Calculated properties

Within r²SCAN, the H interstitial at the SiO2/Si0.75Ge0.25(001) interface (Si0.75Ge0.25 strained to Si) (1.9 Å into the amorphous SiO2 from interface 2, bonded to 1 O at charge +1, bonded to 1 Si at charge -1) (remark: one site in one model; a metastable level in HSE06; a lower state of another sort isn't counted; the H stays a proton, with its electrons on the stack's own atoms; the same calculation in HSE06 missed its lab check) is found to have a (+1/0) charge transition level above the VBM of Si0.75Ge0.25 of 0.51 eV.
a Ge vacancy close to the interface of a Si0.75Ge0.25 epilayer pseudomorphically strained to Si(001) (3.4 Å into the Si0.75Ge0.25 from interface 1, at a site bonded to 2 Ge + 2 Si) was studied in TASK (remark: one site in one model; one charge is only metastable; the same calculation in HSE06 missed its lab check), where its (+2/+1) charge transition level above the VBM of Si0.75Ge0.25 equals -0.29 eV.
Within HISS, H_i near the HfO2/SiO2/Si0.75Ge0.25(001) interface (Si0.75Ge0.25 strained to Si) (6.6 Å into the Si0.75Ge0.25 from interface 4, the lower (001) face of Si0.75Ge0.25 against SiO2, bonded to 2 Si at charge +1, bonded to 1 Si at charge -1) (remark: one site in one model; a metastable level in HSE06; the same calculation in HSE06 missed its lab check) is found to have a (+1/0) charge transition level above the VBM of Si0.75Ge0.25 of 0.92 eV and a (0/-1) charge transition level above the VBM of Si0.75Ge0.25 of 0.58 eV.